{"formula": "amorphous ZrO2 on amorphous SiO2", "case": "Si atom (bonded to 4 O at 1.59 to 1.71 Å; 2.1 Å from the defect's centre; 1.6 Å into the amorphous SiO2 from the interface) at an O vacancy (charge +2; 0.3 Å into the amorphous ZrO2 from the interface) in a stack", "xc": "r2SCAN ΔSCF on HSE06 geometries", "remark": "atoms' shifts narrowly missed their lab check; one small model of the interface; includes a wider rearrangement of the stack; atoms move off their sites; the frozen core made Si's shifts 12% too large in test molecules", "Si 2p binding energy shift relative to the average inside the defect-free amorphous SiO2 [eV]": 1.36}
{"formula": "SiO2 on Si3N4", "case": "Si atom (bonded to 3 N at 1.76 to 2.03 Å; 3.7 Å from the defect's centre; 5.4 Å into the amorphous Si3N4 from the other interface) at an N vacancy (charge -3; 5.8 Å into the amorphous Si3N4 from the interface) in a stack", "xc": "HSE06 ΔSCF", "remark": "atoms' shifts narrowly missed their lab check; one small model of the interface; atoms move off their sites; a lower structure may be missing; the frozen core made Si's shifts 12% too large in test molecules", "Si 2p binding energy shift relative to the average inside the defect-free amorphous Si3N4 [eV]": -2.89}
{"formula": "nitrided 4H-SiC/SiO2 stack with (0001) and (000-1) interfaces", "case": "Si atom (bonded to 1 H at 1.46 Å, 2 O at 1.61 to 1.66 Å and 1 N at 1.73 Å; bonded to the added H; 1.8 Å into the amorphous SiO2 from the interface at the Si face (0001) of 4H-SiC) at an O vacancy with added 2 H (charge +2; 1.3 Å into the amorphous SiO2 from the interface at the Si face (0001) of 4H-SiC) in a stack", "xc": "r2SCAN ΔSCF on HSE06 geometries", "remark": "atoms' shifts narrowly missed their lab check; one small model of the interface; the frozen core made Si's shifts 12% too large in test molecules; includes this model's interface dipole", "EB(Si 2p) − ⟨EB⟩(Si 2p inside defect-free 4H-SiC) [eV]": 1.93}
{"formula": "all-amorphous SiO2-on-InGaZnO4 stack", "case": "Si atom (bonded to 1 F at 1.57 Å and 3 O at 1.60 to 1.61 Å; bonded to the added F; 5.6 Å into the amorphous SiO2 from the other interface) at an O vacancy with added F (charge +1; 5.7 Å into the amorphous SiO2 from the interface) in a stack", "xc": "r2SCAN ΔSCF on HSE06 geometries", "remark": "atoms' shifts narrowly missed their lab check; one small model of the interface; the frozen core made Si's shifts 12% too large in test molecules", "Si 2p binding energy shift relative to the average inside the defect-free amorphous SiO2 [eV]": 0.38}